PBEsol+DMFT gives the (101) surface of Mn2Pd3 in I4/mmm (9.0 Å film) (remark: not the ground state) a maximum PM-phase persistent d-shell moment of 4.220 Bohr magnetons and a maximum instantaneous local moment of a d shell of 4.274 Bohr magnetons.
rMS-RPBEl predicts that the BaBiGePt$_{2}$(0 1 0) surface in #11 (t$_{film}$ = 9.3 Å) has a mean density of states in a window of roughly ±0.2 eV centred on E$_{F}$ of 0.492 states/eV per atom.
r²SCAN+D3(BJ)-ATM predicts that a neutral missing Al atom (4-fold site) in AlSr in #63 (periodic cell with 32 atoms) has a mean density of states in a window of roughly ±0.4 eV centred on E$_{F}$ of 0.657 states/eV per atom.
r²SCAN predicts that the (10-10) surface of Ti2Al in P-62m (4.3 Å film) has a surface energy of 1.83 J/m².
HSE predicts that Si-site Bi in Si$_{3}$Y$_{5}$ in #193 (sublattice concentration 1/12) has a mean density of states in a window of roughly ±0.4 eV centred on E$_{F}$ of 0.448 states/eV per atom.
HSE predicts that O$_{7}$Sn$_{2}$Sr$_{3}$ in #63 has a computed maximum bandgap in the neighbourhood of the Fermi energy of 4.093 eV and a computed HOMO-LUMO gap of 4.093 eV.
r²SCAN gives the CoMgRuSi(1 1 0) surface in #216 (t$_{film}$ = 6.2 Å) a surface energy of 1.89 J/m².
GGA-PBEsol gives the (110) surface of Y5AgIn4 in P4/mmm (10.0 Å film) a work function of 3.50 eV.
vdW-DF-C09 predicts that As$_{9}$S$_{4}$Se$_{2}$ in #2 has a mean density of states in a window of roughly ±0.4 eV centred on E$_{F}$ of 0.404 states/eV per atom.
PBEsol+SOC predicts that Ag$_{5}$NiPt$_{2}$ in #65 has a mean density of states in a window of roughly ±0.4 eV centred on E$_{F}$ of 0.838 states/eV per atom, a largest single-site spin moment (m$_{max}$) of 0.345 Bohr magnetons and a magnitude of the largest atomic orbital magnetic moment of 0.049 Bohr magnetons.
r²SCAN gives a neutral O vacancy in MgLa2GeO6 in R-3 (30-atom cell) a largest host-atom relaxation distance of 0.308 Å.
MACE-MPA-0 (machine-learned potential) predicts that Hf-site Lu in HfTe$_{4}$Ti in #10 (sublattice concentration 1/4) (remark: doubtful: it includes the strain energy of another functional's geometry) has a substitutional energy of -0.44 eV.